According to HSE06 hybrid DFT, charge-compensated Y/Gd co-doped polar orthorhombic ZrO2 (Pca2_1) with Y on 3.12% and Gd on 3.12% of cation sites and vacancies on 1.56% of O sites (stress-free, one quasi-random Zr30YGdO63 cell, single domain, axis 1 the long one and 3 along the polarization as counted from fluorite) (remark: not checked against measurements) has an elastic stiffness C44 of 83 GPa, an elastic stiffness C55 of 70 GPa and an elastic stiffness C66 of 107 GPa.
According to HSE06 hybrid DFT, polar orthorhombic (Pca21) Hf0.5Zr0.5O2 with Ba on 6.25% of the cation sites and Nb on 12.5% of the cation sites (stress-free, one quasi-random Hf13Zr13Nb4Ba2O64 cell, single domain, axis 1 the long one and 3 along the polarization as counted from fluorite) (remark: not checked against measurements) has an elastic stiffness C44 of 83 GPa, an elastic stiffness C55 of 58 GPa and an elastic stiffness C66 of 96 GPa.
At the DFT (PBEsol) level, HfO2 (polar orthorhombic, No. 29) doped with Mg and W on 6.25% and 6.25% of the cation sites respectively (stress-free, one quasi-random Hf28Mg2W2O64 cell, single domain, axis 1 the long one and 3 along the polarization as counted from fluorite) (remark: not checked against measurements) shows an elastic stiffness C44 of 84 GPa, an elastic stiffness C55 of 82 GPa and an elastic stiffness C66 of 118 GPa.
At the r2SCAN meta-GGA level, HfO2 (polar orthorhombic, No. 29) doped with Ba and Ta on 6.25% and 12.5% of the cation sites respectively (stress-free, one quasi-random Hf26Ta4Ba2O64 cell, single domain, axis 1 the long one and 3 along the polarization as counted from fluorite) (remark: not checked against measurements) shows an elastic stiffness C44 of 89 GPa, an elastic stiffness C55 of 74 GPa and an elastic stiffness C66 of 107 GPa.
According to DFT (PBEsol), polar orthorhombic ZrO2 (space group 29) with cation-site Ga at 12.5% and compensating O vacancies on 3.12% of the O sublattice ((111) film at 0% biaxial strain, one quasi-random Zr28Ga4O62 cell, single domain, axis 1 the long one and 3 along the polarization as counted from fluorite) (remark: not checked against measurements; the polar phase is strongly distorted) has an elastic stiffness C44 of 59 GPa, an elastic stiffness C55 of 48 GPa and an elastic stiffness C66 of 65 GPa.
At the r2SCAN meta-GGA level, Hf0.5Zr0.5O2 (polar orthorhombic, No. 29) doped with Ga and P on 6.25% and 6.25% of the cation sites respectively (stress-free, one quasi-random Hf14Zr14Ga2P2O64 cell, single domain, axis 1 the long one and 3 along the polarization as counted from fluorite) (remark: not checked against measurements) shows an elastic stiffness C44 of 76 GPa, an elastic stiffness C55 of 54 GPa and an elastic stiffness C66 of 71 GPa.
According to r2SCAN+rVV10, Hf0.5Zr0.5O2 (polar orthorhombic, No. 29) doped with Mg and Nb on 6.25% and 12.5% of the cation sites respectively (stress-free, one quasi-random Hf13Zr13Nb4Mg2O64 cell, single domain, axis 1 the long one and 3 along the polarization as counted from fluorite) (remark: not checked against measurements) has an elastic stiffness C44 of 85 GPa, an elastic stiffness C55 of 84 GPa and an elastic stiffness C66 of 122 GPa.
According to DFT-LDA, polar orthorhombic (Pca21) HfO2 with Ba on 3.12% of the cation sites and Mo on 3.12% of the cation sites (stress-free, one quasi-random Hf30BaMoO64 cell, single domain, axis 1 the long one and 3 along the polarization as counted from fluorite) (remark: not checked against measurements) has an elastic stiffness C44 of 90 GPa, an elastic stiffness C55 of 91 GPa and an elastic stiffness C66 of 129 GPa.
According to DFT (PBEsol), polar orthorhombic Hf0.75Zr0.25O2 (space group 29) with cation-site Gd at 6.25% and compensating O vacancies on 1.56% of the O sublattice (stress-free, one quasi-random Hf23Zr7Gd2O63 cell, single domain, axis 1 the long one and 3 along the polarization as counted from fluorite) (remark: not checked against measurements) has an elastic stiffness C44 of 83 GPa, an elastic stiffness C55 of 78 GPa and an elastic stiffness C66 of 114 GPa.
At the DFT-LDA level, polar orthorhombic HfO2 (space group 29) with cation-site Pr at 18.8% and compensating O vacancies on 4.69% of the O sublattice (stress-free, one quasi-random Hf26Pr6O61 cell, single domain, axis 1 the long one and 3 along the polarization as counted from fluorite) (remark: not checked against measurements; the polar phase is strongly distorted) shows an elastic stiffness C44 of 79 GPa, an elastic stiffness C55 of 74 GPa and an elastic stiffness C66 of 93 GPa.
According to r2SCAN meta-GGA, polar orthorhombic (Pca21) HfO2 with Sc on 12.5% of the cation sites and compensating vacancies on 3.12% of the O sites ((001) film at 0% biaxial strain, one quasi-random Hf28Sc4O62 cell, single domain, axis 1 the long one and 3 along the polarization as counted from fluorite) (remark: not checked against measurements) has an elastic stiffness C44 of 81 GPa, an elastic stiffness C55 of 72 GPa and an elastic stiffness C66 of 110 GPa.
According to DFT-LDA, polar orthorhombic (Pca21) Hf0.5Zr0.5O2 with Ta on 12.5% of the cation sites and N on 6.25% of the anion sites (stress-free, one quasi-random Hf14Zr14Ta4O60N4 cell, single domain, axis 1 the long one and 3 along the polarization as counted from fluorite) (remark: not checked against measurements) has an elastic stiffness C44 of 91 GPa, an elastic stiffness C55 of 98 GPa and an elastic stiffness C66 of 138 GPa.